DFT results

NaCl-type SnSe, neutral Sn-on-Se antisite defect (Sn$_{Se}$), 32-atom cell, Sn-rich | DFT-PBE (remark: doubtful) | formation energy 0.84 eV
WMo$_2$S$_6$ (tungsten molybdenum sulfide) (space group Cm, monoclinic), two-dimensional crystal, 2 layers | PBE+D3(BJ) | cleavage energy 0.56 J/m2
K$_4$OI$_2$ (space group I4/mmm, tetragonal), (100)-oriented surface, 5.4 Å film | PBE+D3(BJ) | electron affinity 1.00 eV
Ca$_3$Ag$_3$AsP$_2$ (space group P$\bar{6}$2m, hexagonal) | WC | calculated band gap 0.00 eV
CdZn3O4 (space group Amm2) | SevenNet-l3i5 (machine-learned potential) | volume 14.1 Å³/atom
Bh CoPt (space group P-6m2), (11-20) surface, 8.0 Å film | PET-OMat-S (machine-learned potential) | surface energy 2.24 J/m2
GeGaSbTe$_4$ (space group R3m, rhombohedral), two-dimensional crystal, 1 layer | DFT-r2SCAN | calculated band gap 0.00 eV
InN (indium nitride) | DFT (LDA) | lattice constant a 3.501 Å | lattice constant c 5.662 Å | density 7.120 g/cm³ | mean distance to the nearest neighbour 2.135 Å | shortest distance between two atoms 2.135 Å; vs measured: a = 3.545, c = 5.703 Å (wurtzite, 298 K), density = 6.88 g/cm³ (wurtzite, 300 K)
anatase (TiO$_2$), (110)-oriented surface, 8.0 Å film | PET-MAD-S 1.6 (machine-learned potential) | surface energy 1.32 J/m2; vs measured: TiO2 (anatase, I41/amd): mean surface energy = 0.74 J/m² (anhydrous surface)
BaSnS$_2$ (barium tin sulfide) (space group P2$_1$/c, monoclinic), (010)-oriented surface, 18.7 Å film | DFT-PBE | ionization energy 3.92 eV
NiTi2 (space group Fm-3m), (111) surface, 6.8 Å film | DFT-PBE | mean distance to the nearest neighbour 2.512 Å | distance between the film's outermost nuclei 4.934 Å | shortest distance between two atoms 2.509 Å
InAlSb$_2$ (indium aluminum antimonide) (space group I$\bar{4}$2d, tetragonal), (110)-oriented surface, 6.7 Å film | HSE06@PBE | electron affinity 4.45 eV
LaNiZn (space group P31m), Fe substituting for Ni (6-fold site), 1 in 9 | AM05 | density of states within about 0.4 eV of the Fermi level 0.723 states/eV per atom | spin polarisation near the Fermi level -5.76 % | net spin moment of the cell 1.582 μB | largest spin moment on one atom 1.909 μB
Cd$_5$S$_4$Se (space group R3m, rhombohedral), neutral vacant S site (Va$_{S}$) (site 1 of 4), 30-atom cell, from the pure elements | DFT-r2SCAN | formation energy 3.13 eV
HfVSi$_4$ (hafnium vanadium silicide) (space group Amm2, orthorhombic), (010)-oriented surface, 7.1 Å film | DFT-PBE | work function 4.55 eV
2H delafossite CuAlO$_2$, neutral vacant O site (Va$_{O}$), 32-atom cell, from the pure elements | AM05 (remark: doubtful: it includes the strain energy of another functional's geometry) | formation energy 5.65 eV
ReSTe (space group I$\bar{4}$m2, tetragonal) | DFT-r2SCAN | calculated widest gap near the Fermi level 0.231 eV | calculated gap between filled and empty levels 0.231 eV
tetragonal WSi2 (space group I4/mmm), (001) surface, 11.7 Å film | r²SCAN+SOC | work function 4.60 eV; vs measured: WSi2 (I4/mmm): work function = 4.7 eV (approximate mid-value of reported values)
Hf$_3$Ru$_3$As$_2$P (space group P3, trigonal) | DFT-PBEsol | lattice constant a 6.448 Å | lattice constant c 3.866 Å
WMoSe$_2$S$_2$ (space group P3m1, trigonal), neutral vacant Se site (Va$_{Se}$) (site 3 of 4), 36-atom cell, from the pure elements | PET-OMAD-S (machine-learned potential) (remark: doubtful: it includes the strain energy of another functional's geometry) | formation energy 2.89 eV
GaAl$_4$As$_4$Sb (space group R3m, rhombohedral) | optB88-vdW (remark: doubtful: it includes the strain energy of another functional's geometry) | formation energy -0.48 eV/atom
Ge$_5$Si$_7$ (space group P3m1, trigonal), Al at the Si position (Al$_{Si}$) (site 4 of 7), 1 in 21 | DFT-r2SCAN (remark: doubtful: it includes the strain energy of another functional's geometry) | substitution energy 0.56 eV
GaAs (gallium arsenide) | DFT-PBE (remark: doubtful) | lattice constant a 5.745 Å; vs measured: a = 5.65 Å (zincblende, 298 K)
Ti2NbVGe8 (space group C222) | rev-vdW-DF2 | density of states within about 0.4 eV of the Fermi level 0.433 states/eV per atom
HfZr2SeS5, sheet | DFT-PBE | electron affinity 5.19 eV
PtPdGeSi (space group Pmn2$_1$, orthorhombic), (100)-oriented surface, 7.1 Å film | DFT-PBEsol | density of states within about 0.2 eV of the Fermi level 0.394 states/eV per atom
W$_2$MoS$_6$ (tungsten molybdenum sulfide), two-dimensional crystal | TPSS | ionization energy 5.82 eV
NiAl2 (space group Immm), (001) surface, 8.0 Å film | DFT (LDA) | density of states within about 0.2 eV of the Fermi level 0.500 states/eV per atom
Bi3SbTe6 (space group Pm), sheet, 2 layers | HSE06@PBE | calculated smallest direct gap 0.803 eV
W$_3$MoS$_8$ (tungsten molybdenum sulfide) (space group Pmm2, orthorhombic), Sb at the S position (Sb$_{S}$) (site 1 of 4), 1 in 16 | DFT-HSE06 (remark: doubtful) | net spin moment of the cell 0.500 μB | largest spin moment on one atom 0.079 μB
MgO (magnesium oxide), (001)-oriented surface, 17.0 Å film | DFT-PBE | ionization energy 5.23 eV; vs measured: MgO (Fm-3m): ionisation energy = 9.1 eV (UPS)
GeSSe (space group P3m1), neutral S interstitial, 24-atom cell | DFT (LDA) (remark: doubtful) | density of states within about 0.4 eV of the Fermi level 0.249 states/eV per atom